{"compound": "wurtzite AlN", "space_group": "P63mc", "method": "HSE06+BSE", "refractive index at 589 nm with excitons": 2.226, "experiment": "refractive index 2.15 (at 413.3 nm)"}
{"compound": "trigonal MgZn2S3", "space_group": "P3m1", "method": "HSE06+BSE", "refractive index at 589 nm with excitons": 2.476}
{"compound": "tetragonal Sr2IBr3", "space_group": "P-4m2", "method": "HSE06+BSE", "refractive index at 589 nm with excitons": 2.054}
{"compound": "trigonal BaSrCd2O2S2", "space_group": "P3m1", "method": "HSE06+BSE", "refractive index at 589 nm with excitons": 2.500}